Simulation summary

| Crystal | Space group | Case | Theory | Remark | Result |
|---|---|---|---|---|---|
| 2H-MoS2 | P6_3/mmc | Pt_Mo center | r2SCAN+rVV10 | - | Bader charge of the Pt atom (defect charge +1) 0.22 e; Bader charge of the Pt atom (defect charge -1) 0.23 e; Bader charge of the Pt atom (defect charge -2) 0.23 e |
| gas-phase dissociative ionization e⁻ + SiMe3Et → SiMe2Et⁺ + CH3 + 2 e⁻ | - | - | PBE0-D3(BJ)//ωB97X-D3(BJ) | not checked against measurements | thermochemical threshold energy at 0 K 9.94 eV |
| H atom in an interstitial position near the boundary between orthorhombic Hf0.5Zr0.5O2(100) and amorphous SiO2 | - | 4.1 Å into the orthorhombic Hf0.5Zr0.5O2 from interface 2, bonded to 1 O at charge +1, bonded to 1 Hf + 2 Zr at charge -1 | hybrid DFT (HSE06) | one site in one model; its depth differs with its charge | net spin moment (charge state +1) 0.00 μB; length of the H atom's shortest bond, to O (charge state +1) 0.972 Å; intrinsic atomic orbital (IAO) charge of the H atom (charge state +1) 0.35 e |
| zinc-blende AlAs | F-43m | O_As center, global-minimum configuration found for each charge state | DFT (r2SCAN) | not checked against measurements | lowest principal value of the elastic dipole (positive if it expands the crystal) (charge +1, Fermi level at the valence band top) -13.4 eV; middle principal value of the elastic dipole (positive if it expands the crystal) (charge +1, Fermi level at the valence band top) -13.4 eV; highest principal value of the elastic dipole (positive if it expands the crystal) (charge +1, Fermi level at the valence band top) -0.8 eV |
| amorphous 1:1:4 indium-gallium-zinc oxide | - | Zn atom (bonded to 4 O at 1.95 to 2.04 Å), defect-free quenched configuration #4 | HSE06 on r2SCAN geometries | such values missed their lab check; a learned potential made the glass | quadrupole coupling C_Q of ⁶⁷Zn 20.2 MHz |
| Si | Fd-3m | under uniaxial strain perpendicular to (110), in-plane lattice parameters fixed | DFT (r2SCAN) | - | in-plane normal stress (along [001], at the highest stress, positive in tension) 7.28 GPa; in-plane normal stress (perpendicular to [001] in the plane, at the highest stress, positive in tension) 2.84 GPa; shortest Si-Si distance (among the unstrained crystal's neighbours, at the highest stress) 2.39 Å; longest Si-Si distance (among the unstrained crystal's neighbours, at the highest stress) 2.76 Å |
| Ge | Fd-3m | N_i at the 30° Shockley partial, Burgers vector 1/6⟨112⟩, line along ⟨110⟩, glide plane (111), core structure: glide set, with its core atoms paired along the line, one defect per 16.1 Å of line | DFT (r2SCAN) | - | distance from N to its nearest atom (at the core, charge -1) 1.86 Å; Löwdin charge of N (at the core, charge -1) -0.79 e; distance of its best site from the core's centre (charge -1) 1.8 Å; excess Voronoi volume of its best site in the clean core (charge -1) 2.6 % |
| amorphous SiO2 film surface with an areal OH density of 4.1/nm² | - | reaction [C4H10O3P]* + Ru(dmbd)(CO)3 → [C4H10O3P]Ru(dmbd)(CO)2* + CO (Ru(dmbd)(CO)3 = tricarbonyl(2,3-dimethylbutadiene)ruthenium) at a full inhibitor layer of butylphosphonic acid (bound by BuPO3H2 + OH* → PC4H10O3* + H2O; 3.4 per nm²), surface cell area 1.45 nm² | ωB97M-V//r2SCAN+rVV10 | not checked against measurements; one patch of a glass that a learned potential made; the slab has a lower form | reaction energy (from the separated reactants to the adsorbed products) 0.23 eV; reaction energy (from the separated reactants to the separated products) 0.39 eV |
| amorphous In-Ga-Zn oxide (In:Ga:Zn = 4:2:3) | - | O atom (bonded to 2 In and 1 Zn; 3.08 Å from the defect) at an O vacancy (charge +2; the missing O was bonded to 1 In, 1 Ga and 1 Zn; nearest metals Zn at 2.1 Å, Ga at 2.4 Å, In at 2.5 Å, In at 3.0 Å and Zn at 3.0 Å) | LAK on r2SCAN geometries | such values missed their lab check; a learned potential made the glass | quadrupole coupling C_Q of ¹⁷O 4.94 MHz |
| gas-phase reaction MoOI2 → MoI2 + O | - | - | PBE0-D3(BJ) | not checked against measurements | reaction enthalpy at 298 K 618.9 kJ/mol; reaction entropy at 298 K and 1 bar 139 J/(mol K) |
| the gas-phase reaction ZrI3 → ZrI2 + I | - | - | PBE0-D3(BJ) | not checked against measurements; a ground state's spin is unsure | reaction enthalpy at 298 K 356.2 kJ/mol; reaction entropy at 298 K and 1 bar 136 J/(mol K) |
| cubic In2O3 | - | Fe_i center, q = +3, S = 5/2, without phonon–carrier scattering, n_def = 1×10²⁰ cm⁻³ | HSE06 (partly with r2SCAN force constants) + T-matrix and Boltzmann transport | the same calculation in r2SCAN missed its lab check on dopants that give free carriers; the defect's scattering is probably a little low; leaves out scattering by the defect's spin or reorientation | lattice thermal conductivity at 300 K (free paths limited by boundaries to 20 nm) 2.83 W/(m K); lattice thermal conductivity at 300 K (free paths limited by boundaries to 100 nm) 3.79 W/(m K); lattice thermal conductivity at 300 K (free paths limited by boundaries to 1000 nm) 5.30 W/(m K) |
| O segregated to the coincidence interface between Ir(111) and TiN(001) | - | lowest-energy site, one solute atom per 1.02 nm², 16:11 surface unit cell match, twist angle 4.3°, TiN strain 3.6% and 0.3% | DFT (r2SCAN) | an idealized interface, with no sites tried inside the TiN | shortest O-Ti distance from the solute 1.93 Å; shortest O-Ir distance from the solute 2.04 Å; shortest O-N distance from the solute 2.47 Å; Bader charge of the O solute -1.03 e; Voronoi volume of the O solute 12.4 Å³ |
| gas-phase dissociative ionization e⁻ + GaH2(NHMe) → GaH(NHMe)⁺ + H + 2 e⁻ | - | - | CCSD(T)//ωB97X-D3(BJ) | not checked against measurements | thermochemical threshold energy at 0 K 10.18 eV |
| BN | F-43m | Frank partial of vacancy type, Burgers vector 1/3⟨111⟩, line along ⟨110⟩, fault plane (111), lowest core structure found, dipole array with cores 12 Å apart | DFT (r2SCAN) | not checked against measurements; the cell has little or no gap, so it may not be converged | smallest bond angle (at the N core) 98 degrees; largest bond angle (at the N core) 141 degrees |
| clean (0001) surface of ruthenium | - | C atom (bonded to 3 H and C) of intact adsorbed SiMe3(OEt), adsorption density 0.99 nm⁻² | PBEsol ΔSCF on r2SCAN+rVV10 geometries | its lab check passed, but had no case like this; at best metastable, as a reacted form is lower | core-level C 1s binding energy (from the Fermi level, calibrated to one measured line) 284.62 eV |
| ordered Hf0.5Zr0.5O2 | Pc | v_Zr center, μ_tot(q = -2) = 0 μB, μ_tot(q = -3) = 1 μB, q = -3 in a metastable atomic configuration | HISS | a lower electronic state was found; one charge is never the lowest (negative U); one vibration describes it poorly; from an extrapolated curve; such barriers missed their lab check, and real ones can be far lower | classical capture barrier from the configuration-coordinate curves (electron capture at charge -2) 0.14 eV; Marcus capture barrier (electron capture at charge -2) 0.01 eV |
| GaF3(01-12) slab with one more GaF3 unit | - | reaction GaCl2* + F* + SiCl4(g) → GaCl3* + SiFCl3(g) at the added Ga atom (originally bonded to 6 F), 2.01 nm² supercell | r2SCAN+rVV10 | not checked against measurements | reaction energy of the ligand's uptake -0.56 eV |
| baddeleyite (ZrO2) | - | Fe_Zr center, charge +1, spin 5/2, about C1 symmetry, nucleus: Zr with 7 O at 2.04 to 2.29 Å, 3.15 Å from the atom with the most spin | r2SCAN on HSE06 geometries | hardly checked against measurements for such a metal; the isotropic part lacks core polarization; in a test radical the isotropic part was over 25% off the all-electron value | axial ⁹¹Zr hyperfine coupling b (A∥ = a + 2b) -0.53 MHz |
| gas-phase dissociation Si(GeH3)(OMe)3 → Si(OMe)3 + GeH3 | - | - | B2GP-PLYP-D3(BJ)//ωB97X-D3(BJ) | not checked against measurements | bond dissociation energy at 0 K 3.33 eV |
| ZrO2:Sc (Pca2₁, 6.25% cation-site substitution, 1.56% of O sites vacant for charge balance) | - | lattice-matched to the polar phase's (111) plane under +1% biaxial strain, own minimum-energy orientation, cation disorder from a single Zr30Sc2O63 SQS | DFT (LDA) | not checked against measurements | energy relative to the polar Pca21 film 0.0 meV per formula unit |
| gaseous ReO⁻ | - | anion of: rhenium monoxide | ωB97M-V//ωB97X-D3(BJ) | - | ground-state spin multiplicity 5 |
| polar orthorhombic (Pca21) ZrO2 with Ce on 6.25% of the cation sites | - | (111) film at +2% biaxial strain, one quasi-random Zr30Ce2O64 cell | r2SCAN+rVV10 | - | volume per cation site 35.18 Å³; mean polar displacement of the anions from their fluorite sites 0.255 Å; mean in-plane stress (positive if tensile) 6.3 GPa |
| non-crystalline In-Zn oxide of metal composition In:Zn = 5:1 | - | O atom (bonded to 3 In at 2.04 to 2.10 Å), defect-free quenched configuration #2 | HSE06 on r2SCAN geometries | such values missed their lab check; a learned potential made the glass; the sign means little, as η is near 1 | quadrupole coupling C_Q of ¹⁷O 5.06 MHz |